Simulation summary

With r2SCAN+rVV10, we obtain for a free-standing (100) film of 6 cation layers cut from polar orthorhombic (Pca21) HfO2 (polar axis c, 1×2 cell, bare, doped with 1 Nb for Hf and 1 N for O per 51 Å² cell, dopants in the second cation layer) (remark: not checked against measurements; the doped film is only metastable) a Nb solution energy with monoclinic NbON as source and monoclinic HfO2 as sink of 0.371 eV per Nb and a doping-induced change in the vacuum level difference (dopant-side surface minus opposite surface) of -0.16 eV.